DFT results

HfO2:La with a 3-fold VO beside the dopant (Δμ(O) = −4.4 eV) by HSE (remark: Fermi level 2 eV below the conduction edge) => formation energy E_f 2.80 eV